Simulation summary

Calculations on orthorhombic Zn3Mg2O5 (Imm2) (-1.5% biaxial strain in the (010) plane) with r2SCAN yield a directional harmonic mean hole mass ⟨1/mh*⟩⁻¹ of 1.275 mₑ, an energy difference ΔE with respect to the unstrained lattice of 3.954 meV/atom and a mean in-plane stress (negative in compression) of -3.449 GPa.